Computed values

optB88-vdW run on Au2Cl3F (C2) (remark: doubtful: the cell and its end members may not have kept one structure) finished: energy of mixing from AuF2 and AuCl2 in the Cmce structure = -23.85 meV/atom